PBEsol ΔSCF on r2SCAN+rVV10 geometries predicts that an O atom (in O2; bonded to O, and to Ga of the surface) of reacted O3 (split into O2 (on As and Ga) and O (on As and Ga)) on bare In0.5Ga0.5As(110) (coverage 0.69 per nm²) (remark: its lab check passed, but had no case like this; the alloy is an ordered stand-in; other products may be lower; less sure, as electrons probably drifted into a level that the hole pulls down) has an O 1s core ionization energy (relative to the vacuum level of the surface with no adsorbate, calibrated using one experimental peak) of 536.02 eV.
r2SCAN ΔSCF on r2SCAN+rVV10 geometries gives a surface O atom (bonded to Si, and to V of the adsorbate; 0.3 Å below the adsorbate-free surface's top heavy atom) beside the adsorbed product of the step O-VO(OiPr)2* → O-VHO(OiPr)* + Me2C=O (earlier: VO(OiPr)3 binds at O-H and loses OiPr as iPrOH) on (101) face of alpha-cristobalite SiO2 carrying 4.9 hydroxyls per square nanometre as single silanols (coverage 0.61 per nm²) (remark: its lab check passed, but had no case like this; the product may have lower forms) an O 1s core ionization energy (relative to the vacuum level of the surface with no adsorbate, calibrated using one experimental peak) of 537.30 eV, a ΔBE(O 1s) vs. the substrate peak of -0.67 eV, an initial-state contribution to the O 1s core-level shift relative to the substrate peak of 0.14 eV and a final-state contribution to the O 1s core-level shift relative to the substrate peak of -0.81 eV.
HSE06 ΔSCF on r2SCAN+rVV10 geometries predicts that an O atom (bonded to C and Si) of intact adsorbed Si(OEt)4 on hydroxylated monoclinic ZrO2(-111), with 4.5 bridging OH per nm² (coverage 0.75 per nm²) (remark: its lab check passed, but had no case like this; a bond of the surface opens) has an O 1s core ionization energy (relative to the vacuum level of the surface with no adsorbate, calibrated using one experimental peak) of 536.78 eV and a ΔBE(O 1s) vs. the substrate peak of 2.14 eV.
PBEsol ΔSCF on r2SCAN+rVV10 geometries gives a surface O atom (bonded to H and 2 Zn; accepting an H bond from O; 0.2 Å above the adsorbate-free surface's top heavy atom) beside the adsorbed product of the step O-H* + SnMe(NMe2)3 → O-SnMe(NMe2)2* + HNMe2 on hydroxyl-covered wurtzite-type ZnO(0001) bearing 5.6 bridge-bonded OH groups per square nanometer (coverage 0.92 per nm²) (remark: its lab check passed, but had no case like this; the slab has an unscreened polarization field; the slab's own field lowers the top's lines by roughly 0.2 eV against the substrate's; the product may have lower forms) an O 1s core ionization energy (relative to the vacuum level of the surface with no adsorbate, calibrated using one experimental peak) of 534.60 eV and a ΔBE(O 1s) vs. the substrate peak of 1.08 eV.
r2SCAN ΔSCF on r2SCAN+rVV10 geometries gives a surface O atom (bonded to Hf, and to Hf of the adsorbate; 0.1 Å below the adsorbate-free surface's top heavy atom) beside the adsorbed product of the step O-H* + O-Hf(C5H5)(NMe2)2* → (O)2Hf(C5H5)(NMe2)* + HNMe2 (earlier: HfCp(NMe2)3 binds at O-H and loses NMe2 as HNMe2) on amorphous HfO2 with 6.7 OH groups/nm² (coverage 0.84 per nm²) (remark: its lab check passed, but had no case like this; one small patch, and a learned potential made the glass; the product may have lower forms) an O 1s core ionization energy (relative to the vacuum level of the surface with no adsorbate, calibrated using one experimental peak) of 533.97 eV, a ΔBE(O 1s) vs. the substrate peak of -0.38 eV, an initial-state contribution to the O 1s core-level shift relative to the substrate peak of -0.47 eV and a final-state contribution to the O 1s core-level shift relative to the substrate peak of 0.09 eV.
PBEsol ΔSCF on r2SCAN+rVV10 geometries gives an O atom (bonded to O and Ga of the surface; accepting an H bond from O) of reacted atomic O (turned into HO2 (with OH from the slab, on Ga)) on hydroxylated (010) face of beta-Ga2O3 bearing 5.8 terminal and 5.8 bridging OH groups per square nanometer (coverage 0.73 per nm²) (remark: its lab check passed, but had no case like this; other products may be lower; less sure, as electrons probably drifted into a level that the hole pulls down) an O 1s core ionization energy (relative to the vacuum level of the surface with no adsorbate, calibrated using one experimental peak) of 537.44 eV and a ΔBE(O 1s) vs. the substrate peak of 1.67 eV.
PBEsol ΔSCF on r2SCAN+rVV10 geometries gives a surface O atom (bonded to 3 Al, and to Ti of the adsorbate; 0.1 Å below the adsorbate-free surface's top heavy atom; one of 3 alike) beside intact adsorbed TiF4 on bare α-Al2O3(0001) (coverage 0.73 per nm²) (remark: its lab check passed, but had no case like this; partly dissociated, with a bond stretched by over 18%) an O 1s core ionization energy (relative to the vacuum level of the surface with no adsorbate, calibrated using one experimental peak) of 536.49 eV and a ΔBE(O 1s) vs. the substrate peak of 1.03 eV.
HSE06 ΔSCF on r2SCAN+rVV10 geometries gives an O atom (in C6H15O3Ti; bonded to C and Ti; one of 2 alike) of the adsorbed product of the step O-Ti(OiPr)3* + H2O → O-Ti(OH)(OiPr)2* + iPrOH (earlier: Ti(OiPr)4 binds at O-H and loses OiPr as iPrOH) on amorphous Ta2O5 with 4.7 OH groups/nm² (coverage 0.79 per nm²) (remark: its lab check passed, but had no case like this; one small patch, and a learned potential made the glass; the surface is metastable, as it has a lower form; the product may have lower forms) an O 1s core ionization energy (relative to the vacuum level of the surface with no adsorbate, calibrated using one experimental peak) of 535.54 eV and a ΔBE(O 1s) vs. the substrate peak of 0.22 eV.